{"compound": "geikielite (MgTiO3)", "space_group": "R-3", "system": "(10-11) surface, 12.5 Å film", "method": "HISS", "calculated band gap [eV]": 5.9, "expt.": "bulk MgTiO3 (R-3): band gap 3.7 eV (298 K)"}
{"compound": "GaAl4As4Sb", "space_group": "Cm", "method": "LAK", "calculated band gap [eV]": 0.8}
{"compound": "Al4 Ca2 Pd1 Pt5", "space_group": "Cmmm", "method": "HSEsol", "calculated band gap [eV]": 0.0}
{"compound": "CaNiAl", "system": "(010) film, about 8 Å thick (on the ordered crystal's own axes), with Pd for the outermost Ni", "method": "HSEsol", "calculated band gap [eV]": 0.0}
{"compound": "Ta5MoPt10", "space_group": "Immm", "method": "r²SCAN", "calculated band gap [eV]": 0.0}
{"compound": "(0001)-oriented Pd2 Pt7 surface", "space_group": "P-31m", "system": "13.5 Å film", "method": "MS-PBEl", "calculated band gap [eV]": 0.0}
{"compound": "SrRh2Ga2", "space_group": "Fddd", "system": "(010) surface, 5.2 Å film", "method": "HSE06", "calculated band gap [eV]": 0.0}
{"compound": "Hg1 K2 Sn1 Te4", "space_group": "I-42m", "method": "GW (G0W0 from HSE06)", "calculated band gap [eV]": 1.7}
{"compound": "Co2Pt2Cu", "space_group": "Imm2", "system": "(010) surface, 3.6 Å film", "method": "HISS", "calculated band gap [eV]": 0.0}
{"compound": "KNaLiNiO2", "space_group": "I-4m2", "method": "HSE06", "remark": "doubtful", "calculated band gap [eV]": 3.1}
{"compound": "iron monosilicide (FeSi)", "system": "(110) slab, about 14 Å thick, with Os for the outermost Fe", "method": "HSE06", "calculated band gap [eV]": 0.0}
{"compound": "Nb4CoAs", "space_group": "P4/mcc", "system": "(101) surface, 5.9 Å film", "method": "r²SCAN+rVV10", "calculated band gap [eV]": 0.0}